First-principles data

crystal  space group  system  functional  remark  surface energy σ [J/m^2]
AlBAs2  R3m  (11-20) surface, 3.7 Å film  optB88-vdW  doubtful: it includes the strain energy of another functional's geometry  0.63